Computed values

pyrochlore Sc2Si2O7, Cl interstitial (Cl_i) by the study of a defect (r²SCAN, against HSE06's band edges) → defect formation energy for a midgap Fermi level, minimized over the allowed atomic chemical potentials 9.80 eV, interstitial formation energy at mid-gap (elemental reference) 8.60 eV
ScHf3Si4 (space group No. 6) by r²SCAN+rVV10 → density 8.45 g/cm3, energy above the convex hull of competing phases 14 meV/atom, cohesive energy 6.31 eV atom⁻¹, electronic DOS g(EF) 0.40 per eV per atom
Fe4Pt5Zn (space group No. 12), elements: metals by r²SCAN → minimum swap energy ΔE_swap over pairs of unlike atoms -0.24 eV
Mg6Se5S (space group C2/m) by r²SCAN+rVV10, harmonic → lowest zone-centre optical mode frequency calculated with r2SCAN (negative if imaginary) 110 cm^-1, highest zone-centre mode frequency from r²SCAN, neglecting LO–TO splitting 342 cm^-1, minimum r2SCAN phonon frequency at cell-doubling zone-boundary points (negative if imaginary) 78 cm^-1, frequency of the leading phonon instability in r²SCAN (negative, 0 if no mode is unstable) 0 cm^-1, highest r2SCAN phonon frequency 344 cm^-1, mean phonon wavenumber at the r²SCAN level 179 cm^-1
La3Pd4 (space group No. 148), (14-50) surface, slab: large by learned potential, on a structure that it relaxed and DFT didn't → machine-learning force field (MLFF) adsorption energy ΔE_ads of H at a geometry relaxed only with the MLFF -0.484 eV
m-ZrO2, P dopant on a Zr site (P_Zr) by the study of a defect in HSE06 (with r²SCAN's lattice and size correction) → HSE06 defect acceptor level above the VBM 2.88 eV, deepest defect energy level above the VBM or below the CBM, whichever is closer (DFT-HSE06) 2.38 eV, phosphorus donor binding energy below the conduction band edge with the HSE06 hybrid functional 2.38 eV
Ga4GeSb2S (space group No. 121), (112) surface by r²SCAN+rVV10 (remark: may be polar) → E_surf 0.70 J/m^2
BaGa4O7 (space group C2/c), Bi on Ga's site by the study of a defect in HSE06 (with r²SCAN's lattice and size correction) → donor ionisation energy EC − ED calculated with HSE06 3.31 eV, deepest defect energy level above the VBM or below the CBM, whichever is closer (DFT-HSE06) 0.99 eV
AlB2-type DyGa2 by r²SCAN → elongation of the equilibrium crystal shape 1, equilibrium morphology flatness 1.09, Wulff-averaged surface energy 1.19 J/m^2, ΔEf (5 nm particle) -0.571 eV atom⁻¹, Wadell sphericity of the Wulff polyhedron 0.92, proportion of the equilibrium crystal habit covered by {0001} faces 0.0 %
chalcopyrite LiGaTe2 (space group No. 122), (110) surface by the study of adsorption in HSE06+D4 (starting from r²SCAN+rVV10's structures) → adsorption energy E_ads of CO calculated using HSE06 with the D4 dispersion correction -0.39 eV
Sr2NiZn (space group No. 160) by r²SCAN+rVV10 → density 4.04 g/cm3, energy above the convex hull of competing phases 7 meV/atom, cohesive energy 2.75 eV atom⁻¹, electronic DOS g(EF) 0.62 per eV per atom
Rb4SeBr2 (space group No. 141) by DD-r²SCANH with spin-orbit coupling → calculated energy gap 4.26 eV